{"compound": "bixbyite In2O3(111) fluorinated with 3.4 bridging F per nm²", "system": "recoil ejection of O from the surface, 1.78 nm² slab at 0 K, O launched at 6.958 eV along the outward normal from 0.63 Å below the top atom, 3 bonds to substrate In, single run", "method": "r2SCAN molecular dynamics", "maximum restoring force F_max on O [eV/Å]": 4.62, "upward displacement of the O atom at maximum force [Å]": 1.07, "ejection angle from the surface normal as the O clears the surface [degrees]": 30, "E_kin,∥(O) on clearing the surface [eV]": 0.11, "substrate kinetic energy as the oxygen atom escapes from the surface [eV]": 0.46, "max atomic displacement (slab atoms, at the time of O escape) [Å]": 0.36}